Calculated properties

Task: estimate the DFT-r2SCAN result for the La₃SnSb₂(010) surface (Immm) (film thickness 9.7 Å).
Answer: surface energy 0.56 J/m²

Q: What does DFT-PBEsol give for the SrAgO₂(110) surface (C2/m) (film thickness 8.6 Å)?
A: The surface energy is 1.20 J/m².

Task: estimate the r2SCAN+rVV10 result for the (11-20) surface of MgCdZn2Te4 (P3m1) (8.8 Å film).
Answer: surface energy 0.35 J/m²

Q: What does SevenNet-l3i5 (machine-learned potential) give for the La₂Rh₂In(100) surface (P4/mbm) (film thickness 11.4 Å)?
A: The surface energy is 0.73 J/m².

Task: estimate the PET-OMAD-S (machine-learned potential) result for the YSc₄(110) surface (I4/mmm) (film thickness 4.7 Å).
Answer: surface energy 0.94 J/m²

Q: What does optPBE-vdW give for the (100) surface of PbCuF4 (C2/m) (11.7 Å film) (remark: doubtful: it includes the strain energy of another functional's geometry)?
A: The surface energy is 0.40 J/m².

Q: What does N12-SX give for the beta-Po(101̄0) surface (film thickness 6.9 Å) (remark: doubtful: it includes the strain energy of another functional's geometry)?
A: The surface energy is 0.16 J/m².

Q: What does HSE03 give for the GaVO₄(110) surface (Cmcm) (film thickness 9.2 Å) (remark: doubtful: it includes the strain energy of another functional's geometry)?
A: The surface energy is 2.09 J/m².

Task: estimate the DFT-HSE06 result for the KScRu₂O₆(100) surface (Imm2) (film thickness 11.3 Å) (remark: doubtful: it includes the strain energy of another functional's geometry).
Answer: surface energy 0.96 J/m²

Q: What does DFT-PBEsol give for the FePd₂Au(110) surface (P4/mmm) (film thickness 5.9 Å)?
A: The surface energy is 1.78 J/m².

Task: estimate the DFT-PBEsol result for the ordered AlP₀.₈Sb₀.₂(100) surface (I4̄) (film thickness 4.4 Å).
Answer: surface energy 1.11 J/m²

Q: What does SOGGA give for the La₃NPBi(110) surface (P2₁/m) (film thickness 7.7 Å) (remark: doubtful: it includes the strain energy of another functional's geometry)?
A: The surface energy is 0.78 J/m².

Task: estimate the DFT-r2SCAN result for the ZrNb₂VN₄(100) surface (Imm2) (film thickness 5.9 Å).
Answer: surface energy 2.58 J/m²

Task: estimate the PET-OMat-S (machine-learned potential) result for the Pt₄Cu₅(100) surface (I4/mmm) (film thickness 11.8 Å).
Answer: surface energy 1.85 J/m²

Task: estimate the DFT-PBEsol result for the MnIr₄(110) surface (I4/m) (film thickness 8.5 Å) (remark: not the ground state).
Answer: surface energy 3.56 J/m²

Q: What does DFT-r2SCAN give for the Fr₂WOCl₅(100) surface (I4mm) (film thickness 3.6 Å)?
A: The surface energy is 0.14 J/m².